Calculated properties

Q: What does r²SCAN give for the (010) triclinic BiCuW2O8 surface (P-1, triclinic) (top layer a half-occupied layer of BiCu, then O, from the bulk band edges)?
A: The EA is 2.47 eV.

Task: estimate the r2SCAN with HSE06 band edges result for tantalum replacing niobium (TaNb) in orthorhombic Nb2O2(SO4)3 (Pna21, orthorhombic) (site 4a: 0.06 0.12 0) (remark: Its formation energy is below zero at every Fermi level, so either the crystal takes up this defect in bulk, or a competing phase that would limit it isn't listed).
Answer: (+/0) charge transition level above the VBM 1.41 eV and (+/0) charge transition level below the CBM 3.33 eV

Task: estimate the r²SCAN result for the (001) surface of Rh3IrGe4 (Pm) (ending in Ge over Rh and Ir and, on the other side, ending in Ge over Rh, Rh, Ge, Ge and Ir).
Answer: surface energy averaged over both terminations 1.68 J m-2 and directionally averaged mean tensile surface stress f -0.7 N/m

Q: What does r²SCAN give for the (101) face of anglesite (lead(II) sulfate) (top layer Pb, then 2 O, from the bulk band edges)?
A: The VBM depth below vacuum is 6.66 eV.

Q: What does PBE0 give for Be on Ga's site next to a vacancy of Ga in beta-Ga2O3 (C2/m) (remark: Be_Ga–v_Ga can rearrange into a lower defect)?
A: The metastable (−/2−) charge transition level above the VBM is 2.04 eV.

Task: estimate the r²SCAN result for a neutral zinc vacancy (VZn) in tetragonal CuZn2AlSe4 (I-42m, tetragonal) (μ_Zn at the Zn-rich limit).
Answer: defect formation enthalpy ΔH_f 2.39 eV

Task: estimate the HSE06 result for the (311) orthorhombic Ba2ZnF6 surface (Cmce, orthorhombic) (top layer a half-occupied layer of F, then 2 F and 2 F, from the bulk band edges).
Answer: EA 1.25 eV

Task: estimate the r2SCAN with HSE06 band edges result for oxygen replacing nitrogen (ON) in monoclinic Mg2NbN3 (C2/c, monoclinic) (Wyckoff 4e, x = 0, y = 0.1, z = 0.25) (remark: further charges may be stable).
Answer: (+/0) charge transition level above the VBM 2.29 eV and (+/0) charge transition level below the CBM 0.02 eV

Task: estimate the r²SCAN result for the (110) face of tetragonal CuFeSe2 (copper iron selenide) (P-42m, tetragonal) (top layer a half-occupied layer of FeSe, then CuSe, from the bulk band edges).
Answer: VBM depth below vacuum 5.48 eV

Q: What does DD-RSH-CAM give for silicon replacing aluminum (SiAl) in trigonal AgZnAlF6 (P-31c, trigonal)?
A: The (+/−) charge transition level above the VBM is 7.02 eV and the (+/−) charge transition level below the CBM is 1.67 eV.

Q: What does HSE06 give for the (021) surface of CsUVO6 (P21/c) (ending in half a plane of O over Cs, from the bulk band edges)?
A: The VBM depth below vacuum is 7.17 eV.

Task: estimate the r²SCAN result for Ni and Pd on each other's sites in Ni3PdSi4 (P21/m) (charge: 0).
Answer: energy required to interchange two atoms on nearby lattice sites 0.09 eV

Task: estimate the r2SCAN with HSE06 band edges result for silicon replacing aluminum (SiAl) in chalcopyrite silver aluminium sulfide (growth conditions most conducive to defect formation).
Answer: E_form at the VBM (q = +1) -0.99 eV and E_form at the VBM (q = -1) 4.58 eV

Q: What does r2SCAN with HSE06 band edges give for a native lanthanum interstitial (La_i) in H-type lanthanum disilicate (remark: further charges may be stable)?
A: The (3+/2+) charge transition level above the VBM is 4.58 eV, the (3+/2+) charge transition level below the CBM is 2.26 eV, the (2+/+) charge transition level above the VBM is 4.71 eV and the (2+/+) charge transition level below the CBM is 2.13 eV.

Task: estimate the r²SCAN result for the (001) tetragonal DyCuSb2 surface (P4/nmm, tetragonal) (top layer Dy, then Sb).
Answer: electron work function 2.82 eV

Q: What does r²SCAN give for a randomly mixed alloy of Ca2Sr2IrO6 (R-3c, rhombohedral)?
A: The ΔE_f is -2.53 eV per atom.

Q: What does r2SCAN with HSE06 band edges give for a silver vacancy (VAg) in tetragonal KAgO (I4/mmm, tetragonal)?
A: The N_unpaired (q = +1) is 0.00, the N_unpaired (q = 0) is 1 and the N_unpaired (q = -1) is 0.00.

Task: estimate the r2SCAN+rVV10 result for a self-trapped electron in InAl2As3 (Cc) (remark: no self-trapped carrier was found).
Answer: E_trap 0.00 eV

Q: What does r2SCAN with HSE06 band edges give for oxygen replacing nitrogen (ON) in β-strontium imide (growth conditions most conducive to defect formation)?
A: The defect formation energy E^f for a mid-gap Fermi level is 1.14 eV.

Task: estimate the r2SCAN+rVV10 with HSE06 band edges result for a lanthanum-on-gold antisite defect (LaAu) in cubic La3Au3Bi4 (I-43d, cubic).
Answer: N_unpaired (q = +2) 0.00 and N_unpaired (q = +1) 1

Q: What does r²SCAN give for the (101) tetragonal MgZnSi2P4 surface (I-4, tetragonal) (top layer a half-occupied layer of P, then Zn, from the bulk band edges)?
A: The EA is 4.45 eV.

Task: estimate the HSE06 result for the (101) orthorhombic Sr3InP3 surface (Pnma, orthorhombic) (top layer Sr (out of SrP), then P (out of SrP) and Sr, from the bulk band edges).
Answer: EA 1.52 eV

Task: estimate the HSE06 result for a gallium vacancy (VGa) in delafossite silver gallium oxide (R-3m, rhombohedral).
Answer: (2−/3−) charge transition level above the VBM 0.94 eV and (2−/3−) charge transition level below the CBM 1.08 eV

Q: What does r2SCAN with HSE06 band edges give for a native oxygen interstitial (O_i) in orthorhombic calcium metagermanate perovskite (remark: further charges may be stable)?
A: The N_unpaired (q = +1) is 1, the N_unpaired (q = 0) is 0.00 and the N_unpaired (q = -2) is 0.00.

Task: estimate the r2SCAN+rVV10 with HSE06 band edges result for neodymium replacing strontium (NdSr) in hexagonal SrCuSb (P63/mmc, hexagonal) (growth conditions most conducive to defect formation).
Answer: defect formation energy E^f for a mid-gap Fermi level 0.90 eV

Task: estimate the r2SCAN with HSE06 band edges result for a native nitrogen interstitial (N_i) in cubic Zn4P6ON12 (I-43m, cubic).
Answer: N_unpaired (q = +1) 2, N_unpaired (q = 0) 1, N_unpaired (q = -1) 0.00 and N_unpaired (q = -2) 1

Task: estimate the r2SCAN with HSE06 band edges result for an arsenic-on-aluminum antisite defect (AsAl) in wurtzite aluminum arsenide (P63mc, hexagonal) (remark: further charges may be stable).
Answer: ZPL (e⁻ capture at q = +1) 1.46 eV, relaxation energy for electron capture in charge state +1 0.17 eV, avg. phonon energy (e⁻ capture at q = +1) 34 meV, lower bound on the Huang–Rhys factor S for electron capture in charge state +1 5.0, classical barrier for nonradiative electron capture in the +1 charge state 2.45 eV and emission peak energy for radiative electron capture in charge state +1 1.29 eV

Q: What does r2SCAN with HSE06 band edges give for tin replacing bismuth (SnBi) in rhombohedral BiAlO3 (R3c, rhombohedral) (growth conditions most conducive to defect formation)?
A: The defect formation energy E^f for a mid-gap Fermi level is 1.70 eV.

Task: estimate the r2SCAN with HSE06 band edges result for C on B's site in YWB4 (Pbam) (site 4h at 0.13 0.97 0.5, in the growth that favours it most).
Answer: E_form at the VBM (q = +1) 0.62 eV and E_form at the VBM (q = 0) 1.03 eV

Task: estimate the r²SCAN result for the (10-1) monoclinic Sc6C2NS3 surface (C2/m, monoclinic) (top layer 3 Sc, then C2NS3).
Answer: electron work function 3.11 eV

Q: What does r2SCAN+rVV10 with HSE06 band edges give for Te on Cd's site in MgCdTe2 (Cm) (site 2a at 0.75 0 0.25)?
A: The photoluminescence linewidth at room temperature for recombination of a valence-band hole with the defect in charge state -1 is 0.50 eV.

Q: What does r²SCAN give for the (100) cubic HfTi3C4 surface (Pm-3m, cubic) (top layer HfTiC2, then Ti2C2)?
A: The electron work function is 4.13 eV.